Computed values

compound	symmetry	theory	remark	result
tetragonal TaPd	#129	r2SCAN	-	energy of formation -0.38 eV per atom
wurtzite-derived Zn3MoN4	-	r2SCAN+rVV10	-	bulk modulus 165 GPa
Ac2SnTe	I41/amd	r2SCAN+rVV10	-	elongation of the equilibrium shape 1; flatness of the equilibrium shape 1; share of the equilibrium shape on its main form of face 54 %; mean surface energy of the equilibrium shape 0.663 J/m²; formation energy of a 5 nm particle -1.177 eV per atom; sphericity of the equilibrium shape 0.85
antiperovskite Ni3CdN(100) slab	-	RPA, on RPBE's structures	-	adsorption energy of CO in the RPA -1.62 eV
monoclinic Bi2Te3 (bismuth telluride)	#12	G0W0@r2SCAN (with r2SCAN's spin-orbit coupling added)	-	computed least direct gap by G0W0 with spin-orbit coupling 0.29 eV; computed excess of the least direct gap over the band gap by G0W0 with spin-orbit coupling 0.10 eV
cubic Ti3SnC(100) slab	#221	r2SCAN	-	surface energy 1.59 J/m²
tetragonal Ba2Zn3Ge5(103) slab	#115	the study of adsorption in HSE06+D4 (starting from r2SCAN's structures)	on one of two sides that nearly tie	adsorption energy of H by HSE06+D4 -0.28 eV
orthorhombic CuZn3InS5(501) slab	#20	r2SCAN	-	surface energy 0.61 J/m²